crystal & symmetry & system & functional & remark & result \\
\hline
the reaction AlH2(hfac)* → AlH2* + hfac* on Al-terminated θ-CuAl2(001) & - & hfac: hexafluoroacetylacetonate & harmonic transition-state theory on r2SCAN+rVV10//rev-vdW-DF2 & the same calculation in rev-vdW-DF2 missed its lab check on barriers; the surface itself rearranges; DFT didn't follow the whole path & log10(k$_{rev}$/s⁻¹) at 300 °C, per site at unit coverages 5.4 \\
an O vacancy near the interface of amorphous HfO2 on amorphous InGaZnO4 & - & 3.1 Å into the amorphous HfO2 from interface 1, at a site bonded to 3 Hf & DFT-HSE06 & one site in one model & net spin magnetic moment in charge state +2 0.00 Bohr magnetons; shortest distance between Hf atoms on opposite sides of the vacancy, charge state +2 3.77 Å \\
Mo(110) with adsorbed C$_2$H$_2$ and no other surface species or termination layer & - & non-dissociative adsorption, θ = 0.89 nm⁻² & RPBE & the same calculation in r2SCAN+rVV10 missed its lab check & adsorption energy E$_{ads}$ (negative = exothermic) -3.45 eV \\
half-Heusler MgPdSb & F$\bar{4}$3m, No. 216 & - & TASK & not checked against measurements & Sharvin conductance per unit area through the (001) plane 0.648 ×10¹⁵ S/m²; Sharvin conductance per unit area through the (110) plane 0.639 ×10¹⁵ S/m²; Sharvin conductance per unit area through the (111) plane 0.672 ×10¹⁵ S/m²; orientation-averaged ballistic conductance per unit area 0.654 ×10¹⁵ S/m² \\
InSb & - & substitutional Ti on the In site, growth conditions chosen to minimise the dopant's formation energy, chemical potentials of -0.98 eV (Ti) and -0.21 eV (In) referenced to the elements & r2SCAN+rVV10 with HSE06 band edges & an unsure finite-size correction; not checked against measurements & formation energy at the VBM for charge state +1 1.27 eV; formation energy at the VBM for charge state 0 1.54 eV; formation energy at the VBM for charge state -1 2.20 eV; ΔH$_f$ (E$_F$ = E$_{VBM}$ + E$_g$/2) 1.45 eV \\
Li & Im-3m & - & RPBE & not checked against measurements & total Fermi surface area, summed over both spins 31.6 Å⁻²; average carrier speed at the Fermi level 8.75 ×10⁵ m/s; density of states at the Fermi level 0.474 states/(eV atom) \\
gaseous FeCl2(CO)2⁺ & - & sextet, cation of: dicarbonyldichloroiron & ωB97M-V//ωB97X-D3(BJ) & a ground state's spin is unsure & electronic energy of the quartet relative to the sextet 0.29 eV \\
the gas-phase reaction Si(NMe2)3(NEt2) → SiH(NMe2)3 + EtN=CHMe & - & - & r2SCAN-D4//PBE0-D3(BJ) & not checked against measurements & enthalpy of activation, ΔH‡, at T = 298 K for one step 286.5 kJ/mol \\
bimolecular gas-phase insertion step SiH$_2$ + Ta(CH$_3$)$_3$Cl$_2$ → Ta(SiH$_2$Cl)(CH$_3$)$_3$Cl & - & - & r2SCAN-D4//ωB97X-D3(BJ) & the same calculation in ωB97M-V missed its lab check on transition metals' reaction enthalpies; the bond is only partly broken in the product & molar reaction enthalpy Δ$_r$H at T = 298 K -161.9 kJ/mol \\
borophosphosilicate glass (BPSG) with 3 B and 2 P atoms per 14 Si atoms (Si$_{28}$B$_6$P$_4$O$_{75}$ cell) & - & reaction P-O + H2O → P-OH + H-O of one molecule with one P-O bond, one scissile bond (1.57 Å, chosen for a low TS), attacked P center bound to 4 O, leaving-group O to 1 P and 1 Si at 128° to the scissile bond & r2SCAN+rVV10 & barely checked against measurements; the glass is a bond-switching model; probably about 0.2 eV too low, to judge by coupled cluster on molecules; the highest of 2 saddles; the H passes by way of another atom; a higher saddle may lie on the way & TS energy (relative to the isolated molecule and bare glass) 0.77 eV; reaction barrier measured from the molecule's most stable state beside the bond 1.32 eV \\
cubic Ir & Fm$\bar{3}$m, No. 225 & C interstitial at the 1/2⟨110⟩ edge dislocation, 1/2⟨110⟩(111) slip system, dislocation line along ⟨112⟩, one defect every 9.4 Å along the dislocation & RPBE on PBEsol geometries & the same calculation in r2SCAN missed its lab check in other metals & binding energy to the dislocation (positive = attractive) 1.54 eV \\
two-atom system of uncharged Si and Xe in free space & - & lowest state found, head-on (180° c.m. scattering), c.m. energies & scalar-relativistic ωB97M-V & not checked against measurements & distance of closest approach at 1000 eV 0.565 Å; distance of closest approach at 3000 eV 0.3782 Å \\
CHF$_3$ + bare siloxane-terminated α-quartz SiO$_2$(0001) system & - & non-dissociative adsorption, θ = 0.70 nm⁻² & rev-vdW-DF2//r2SCAN+rVV10 & not checked against measurements & adsorption energy E$_{ads}$ (negative = exothermic) -0.21 eV \\
gas-phase dissociation CF3CHFCHF2⁻ (much stretched) → CHF2CHF + CF3⁻ & - & parent molecule: 1,1,1,2,3,3-hexafluoropropane & ωB97M-V//ωB97X-D3(BJ) & not checked against measurements & dissociation energy at 0 K 2.30 eV \\
a-Al$_2$O$_3$ with a surface OH coverage of 7.2 per nm² & - & reaction OH* + Hthd → thd* + H2O (Hthd = 2,2,6,6-tetramethyl-3,5-heptanedione (enol)), 2.22 nm² slab cell, gas phase at 10 Pa & transition-state theory on r2SCAN+rVV10 & this method missed its lab check on sticking probabilities; one patch of a glass that a learned potential made; the slab has a lower form & log10 of the net turnover frequency in s⁻¹ at 150 °C, neglecting competing reactions 4.3; log10 of the net turnover frequency in s⁻¹ at 250 °C, neglecting competing reactions 4.2; log10 of the net turnover frequency in s⁻¹ at 350 °C, neglecting competing reactions 3.8; log10 of the net turnover frequency in s⁻¹ at 450 °C, neglecting competing reactions 3.1 \\
2H-WS2 (P63/mmc) with Nb on 4.17% of the W sites (7.7×10²⁰ cm⁻³) & - & bulk layered crystal, periodic array of neutral dopants, at the undoped r2SCAN+rVV10 lattice, no spin-orbit coupling & r2SCAN on r2SCAN+rVV10 geometries & not checked against measurements & M$_{rms}$·V$_{cell}$ for dopant scattering of holes (q = 0.66 Å⁻¹, states 0.67 eV from E$_v$) 82 eV Å³ \\
the reactant complex of the gas-phase ligand exchange MoH2Cp2 + Al(CH3)3 → MoH(CH3)Cp2 + AlH(CH3)2 & - & singlet & ωB97X-D3(BJ) & - & r_Mo–H (bond cleaved in the reaction) 1.67 Å; Mayer bond order of the Mo–H bond broken in the reaction 0.68; r_Al–C (bond cleaved in the reaction) 1.98 Å; Mayer bond order of the Al–C bond broken in the reaction 1.03; Mo–C distance (bond formed in the reaction) 4.04 Å; Mo-C Mayer bond order (bond formed by the reaction) 0.00 \\
SF$_4$ adsorption complex on OH-covered amorphous HfO$_2$, with 6.7 OH groups/nm² & - & non-dissociative adsorption, θ = 0.84 nm⁻² & r2SCAN+rVV10 & not checked against measurements; one small patch, and a learned potential made the glass & adsorption energy E$_{ads}$ (negative = exothermic) -1.06 eV \\
transition state of the gas-phase reaction CoCp2 + Si(OH)(NH2)3 → Co(OSi(NH2)3)Cp + CpH & - & doublet path; second reactant: a molecular model of a silanol on nitride; surface modeled: silicon nitride & ωB97X-D3(BJ) & another of the model's groups binds in the highest saddle, which may lie too low & forming H–C bond length 1.32 Å; MBO(H···C) for the bond being formed 0.55 \\
amorphous oxide with a metal composition of In:Ga:Zn = 1:3:6 & - & Ga atom (neighbours O at 1.78, 1.81, 1.87 and 1.92 Å; nearest metal Zn at 2.84 Å), non-defective cell, melt-quench realization 2 & DFT-r2SCAN & not checked against measurements; a learned potential made the glass & initial-state ΔBE(Ga 1s) vs. the Ga mean in the defect-free film 0.37 eV \\
perfect crystal of fcc Cu & - & pulled normal to (210) at 0 K with the lateral lattice held and no shear, in its smallest cell, which allows no slip & RPBE & not checked against measurements & ideal tensile strength σ$_{max}$ (peak normal stress) 17.2 GPa \\
amorphous HfO$_2$ film on amorphous In$_2$O$_3$ & - & In atom (bonded to 4 O at 2.07 to 2.42 Å and 1 N at 2.10 Å; bonded to the added N; 2.3 Å into the amorphous In2O3 from the interface) at an O vacancy with added NH (charge 0; 1.0 Å into the amorphous In2O3 from the interface) in a stack & PBEsol ΔSCF on HSE06 geometries & atoms' shifts narrowly missed their lab check; one small model of the interface & change in the same atom's In 3d binding energy on introducing the defect -0.12 eV; In 3d core-level shift in the initial-state approximation, with respect to the same atom in the absence of the defect -0.06 eV; final-state relaxation contribution to the In 3d BE shift vs. the same atom with no defect -0.06 eV \\
cubic Al$_2$CTa$_3$ & P4$_1$32, No. 213 & structure optimized with r2SCAN & r2SCAN + SOC + Boltzmann transport with a constant mean free path & the same calculation in r2SCAN missed its lab check & ordinary Hall coefficient R$_0$ in the weak-field limit at 295 K (negative for electron-like carriers) -16.5 ×10⁻¹⁰ m³/C \\
rutile (O$_2$Ti) & - & Cu interstitial & DFT-r2SCAN & - & minimum Cu–O interatomic distance in charge state +2 1.83 Å; minimum Cu–O interatomic distance in charge state 0 1.92 Å \\
bond scission HCOOH(a) → COOH(a) + H(a) on Ru(0001) with an ethylbenzene adlayer of 1.3 molecules/nm² & - & 1.59 nm² cell, PhEt: ethylbenzene & rev-vdW-DF2 & this method missed its lab check on clean surfaces' barriers; the clean surface's cell may differ in width & change in transition-state energy from the clean surface, with both energies relative to the gas 0.11 eV \\
hafnon (HfO$_4$Si) & - & As interstitial, at the lowest point of the migration energy curve & DFT-r2SCAN & a rival form or path lies close; not checked against measurements & lowest principal elastic dipole moment at charge -1 and E$_F$ = E$_v$ (positive sign: defect expands the lattice) 10.5 eV; P$_2$ (principal elastic dipole components ordered P$_1$ ≤ P$_2$ ≤ P$_3$, positive = expansive), q = -1, E$_F$ = E$_{VBM}$ 26.4 eV; maximum principal elastic dipole, charge -1, E$_F$ − E$_{VBM}$ = 0 (positive for expansion) 42.7 eV \\
amorphous InGaZnO4 (cooled at 270 K/ps) & - & O atom (bonded to 1 In and 3 Zn; 3.28 Å from the defect) at an O vacancy holding one H (charge +1; as H on metal; the missing O was bonded to 1 In, 1 Ga and 2 Zn; nearest metals Zn at 1.6 Å, In at 2.2 Å, Zn at 2.6 Å, Ga at 3.1 Å and In at 3.4 Å) & HSE06 on r2SCAN geometries & such values missed their lab check; a learned potential made the glass; includes a lasting rearrangement of the glass & ¹⁷O quadrupolar coupling constant C_Q 2.09 MHz \\
Si0.5Ge0.5(100)-(2×1), with one H on each dimer atom & - & C atom (in C2H5O2; bonded to 3 H and C) of reacted acetic acid (turned into C2H5O2 (with H from the slab, on Si)), coverage 0.82 per nm² & PBEsol ΔSCF on r2SCAN+rVV10 geometries & one random arrangement of the alloy; other products may be lower & E$_B$(C 1s) (adsorbate-free surface E$_{vac}$ = 0, calibrated to one experimental line) 289.92 eV \\
initially bare bixbyite In2O3(111), after adsorbing 3.4 HBr per nm² & - & removal of one surface atom as InBr3(g), 1.78 nm² cell & HSE06//r2SCAN+rVV10 & not checked against measurements; an upper bound & minimum removal energy over the sites sampled, any ligands coming from the surface 4.04 eV \\
the aqueous conversion of [Pb(NH3)(OH)(H2O)2]⁺ (seesaw, singlet) to [Pb(NH3)(OH)(H2O)]⁺ (trigonal pyramidal, singlet) & - & balanced by liquid water & ωB97M-V/SMD//B3LYP-D4 with 12 explicit outer waters and a learned potential's vibrations & not checked against measurements; unsure by about 10 kJ/mol & standard-state Gibbs free energy change (25 °C) 11.0 kJ/mol \\
two-atom system of uncharged Ar and Pb in free space & - & lowest potential curve found, separated-atom asymptote set to zero & scalar-relativistic LDA & not checked against measurements; lacks spin-orbit coupling, which matters here & pair interaction energy at an interatomic distance of 1.6 Å 18.26 eV; pair interaction energy at an interatomic distance of 1.8 Å 8.448 eV; pair interaction energy at an interatomic distance of 2 Å 3.739 eV; pair interaction energy at an interatomic distance of 2.2 Å 1.497 eV; pair interaction energy at an interatomic distance of 2.4 Å 0.461 eV; pair interaction energy at an interatomic distance of 2.6 Å 0.015 eV \\
the reaction SiH3N(C(CH3)(NCH(CH3)2))(CH(CH3)2)* → iPr-amd* + SiH3* on Si-terminated CoSi2(111) & - & iPr-amd: N,N'-diisopropylacetamidinate & harmonic transition-state theory on rev-vdW-DF2 & this method missed its lab check on barriers & log10 of the forward rate constant in s⁻¹ at 200 °C 4.7; log10 of the forward rate constant in s⁻¹ at 300 °C 6.1; log10 of the forward rate constant in s⁻¹ at 400 °C 7.1; log10(k$_{rev}$/s⁻¹) at 300 °C, per site at unit coverages -3.4; log₁₀ of the surface reaction probability per collision from the gas phase at 300 °C -5.0 \\